Within DFT-HSE06, a nearest-neighbor Al<sub>In</sub>–Mo<sub>In</sub> pair in c-In<sub>2</sub>O<sub>3</sub> (charge +2, spin 1/2, on the In site with 6 O at a mean 2.18 Å and the In site with 6 O at a mean 2.19 Å, about C1 symmetry, nucleus: In with 6 O at 2.11 to 2.28 Å, 3.38 Å from the atom with the most spin) (remark: the isotropic part lacks core polarization) is found to have a ¹¹⁵In isotropic hyperfine constant of 215 MHz and an anisotropic ¹¹⁵In hyperfine interaction constant b (A∥ = a + 2b) of 5.26 MHz.
Within DFT-HSE06, a nearest-neighbor In<sub>Hf</sub>–Sn<sub>Hf</sub> pair in m-HfO<sub>2</sub> (charge 0, spin 1/2, about C1 symmetry, nucleus: In with 7 O at 2.10 to 2.38 Å, part of the defect, 2.22 Å from the atom with the most spin) (remark: a lower, rearranged state exists; the isotropic part lacks core polarization) is found to have a ¹¹⁵In isotropic hyperfine constant of -63.1 MHz and an anisotropic ¹¹⁵In hyperfine interaction constant b (A∥ = a + 2b) of -1.68 MHz.
Within DFT-HSE06, P on In's site in zinc-blende InP (F-43m) (charge +1, spin 1/2, about C3v symmetry, nucleus: In with 4 P at 2.55 to 2.57 Å, 2.57 Å from the atom with the most spin, mean of 3 alike) (remark: its structure isn't quite that of the measured centre; rough, as it's sensitive to the k-mesh; the isotropic part lacks core polarization) is found to have a ¹¹⁵In isotropic hyperfine constant of -5.08 MHz and an anisotropic ¹¹⁵In hyperfine interaction constant b (A∥ = a + 2b) of 5.44 MHz.
Vanadium incorporated on the Ga sublattice in InGaZnO<sub>4</sub> (P2/m) (Ga and Zn ordered in rows, charge 0, spin 1, about Cs symmetry, nucleus: In with 6 O at 2.16 to 2.23 Å, 3.64 Å from the atom with the most spin) was studied in DFT-HSE06 (remark: the isotropic part lacks core polarization), where its ¹¹⁵In isotropic hyperfine constant equals 18.8 MHz and its anisotropic ¹¹⁵In hyperfine interaction constant b (A∥ = a + 2b) equals 0.83 MHz.